We ran PBE+D3(BJ) on an atomically thin sheet of Sr2CuO2I2 (space group #139) (1 layer) (remark: doubtful) and found that its density of states within about 0.2 eV of the Fermi level is 0.136 states/eV per atom.

We ran DFT-PBE on the (001) facet of S phase (MgCuAl2) (14.1 Å film) and found that its density of states within about 0.2 eV of the Fermi level is 0.377 states/eV per atom.

We ran r2SCAN+rVV10 on an atomically thin sheet of PbSi3C3Sn (space group #160) (1 layer) and found that its density of states within about 0.2 eV of the Fermi level is 0.211 states/eV per atom.

We ran DFT-PBE on the (100) facet of LaNiZnSi (space group #65) (10.4 Å film) and found that its density of states within about 0.2 eV of the Fermi level is 0.640 states/eV per atom.

When B20 manganese silicide is calculated with BLYP, the density of states within about 0.2 eV of the Fermi level is 0.665 states/eV per atom, the spin polarisation near the Fermi level is -39.73 % and the largest spin moment on one atom is 0.944 μB. Experiment gives MnSi (P213) an ordered moment of 0.4 μB (cubic B20, for Mn, helimagnetic ordered state).

We ran revPBE on the (010) facet of Ti2SiGe (space group #12) (5.4 Å film) and found that its density of states within about 0.2 eV of the Fermi level is 0.833 states/eV per atom.

When the (100) facet of WIrO4 (space group #65) (6.5 Å film) is calculated with DFT-PBEsol, the density of states within about 0.2 eV of the Fermi level is 0.532 states/eV per atom.

When the (11-20) facet of TiMoC2 (space group #166) (9.1 Å film) is calculated with DFT (LDA), the density of states within about 0.2 eV of the Fermi level is 0.455 states/eV per atom.